DFT results

crystal, case, method, remark, "Pt 4f7/2 core-level binding energy (CLBE, Fermi-level reference, aligned to one measured peak) [eV]", Pt 4f7/2 BE shift from the substrate signal [eV]
Pt(111)-(2×2) with 0.25 ML of O in fcc sites, "surface Pt atom (bonded to H and 9 Pt; 1.1 Å below the adsorbate-free surface's top heavy atom) beside reacted pyridine (split into C5H4N (on O and Pt) and H (on Pt)), adsorbed at a surface density of 0.94 × 10¹⁴ per cm²", RPBE ΔSCF on r2SCAN+rVV10 geometries, "its lab check passed, but had no case like this; other products may be lower", 71.59, 0.53